Computed values

formula & symmetry & case & method & remark & result \\
\hline
Zr10FeSb5 & C2 & neutral Sb vacancy (next to 2 Fe and 8 Zr), 32-atom cell, from the pure elements & HSE & doubtful: it includes the strain energy of another functional's geometry & formation energy E$_{f}$ 4.79 eV \\
TiNb$_{3}$C$_{2}$P$_{2}$(11$\bar{2}$0) & P3m1, trigonal & thickness t = 8.1 Å & r²SCAN & - & E$_{surf}$ 2.61 J/m² \\
Sc$_{2}$BiSe & R3m, rhombohedral & - & PET-OMAD-S (machine-learned potential) & - & formation energy per atom -1.18 eV atom⁻¹ \\
yttrium orthoaluminate (YAlO$_{3}$) & Pmc2$_{1}$, orthorhombic & (1 1 0) surface plane, thickness t = 11.8 Å & r²SCAN+D3(BJ)-ATM & - & conduction band minimum below the vacuum level 1.96 eV \\
CaTaIr(1 0 0) & P4/nmm, tetragonal & thickness t = 6.7 Å & GGA-PBEsol & - & calculated E$_{g}$ 0.00 eV \\
Hf$_{2}$FeCu(1 1 0) & P4/mmm, tetragonal & thickness t = 8.8 Å & HSE & doubtful & work function 3.96 eV \\
Au$_{3}$Ag$_{2}$ & P4/m, tetragonal & - & r²SCAN & - & V/N 17.4 A^3/atom \\
In$_{6}$GaAlN$_{8}$ & Cm, monoclinic & - & HSE & - & calculated largest E$_{g}$ near the Fermi energy 1.270 eV; calculated occupied-unoccupied gap 1.270 eV \\